Simulation summary

crystal; space group; case; method; result
Al₆CrHf; P4/mmm; -; PBEsol; formation energy -0.26 eV/atom
Al₅Co₂Ta; I4/mmm; at 1.5 GPa; PBEsol; DOS within ~0.2 eV of EF 0.207 states/eV per atom
Ag5Sn3; C2/m; -; PET-OMAD-S (machine-learned potential); "G_Hill 8.51 GPa; isotropic Young's modulus in the Voigt–Reuss–Hill (VRH) scheme 24.59 GPa; ν_VRH 0.445; polycrystalline longitudinal elastic wave velocity vl 3.011 km s⁻¹; S-wave velocity of the polycrystalline material 0.952 km s⁻¹; elastic Debye temperature θD 119.3 K"
chalcopyrite GaAgS₂; I-42d; -1.6% biaxial strain in the (110) plane; PBEsol; electron effective mass m* 0.14 m_0
BaCF; C2/m; -; PBEsol; volume per atom 21.0 A^3/atom
Sn₂LaKO₆; P4/mmm; -2.4% uniaxial strain along [100]; PBEsol; volume per atom 13.2 A^3/atom
Cs2La2TeSe3; P3m1; +1% biaxial strain in the (11-20) plane; HSE06; "calculated direct gap Eg,dir 2.795 eV; mh* (harmonic average over directions) 0.699 m_0; E_strained − E_unstrained 1.348 meV atom⁻¹; average in-plane stress (tensile positive) 0.583 GPa"
K2CdGeSe3S; Cmc21; -; HSE06; formation energy -0.91 eV/atom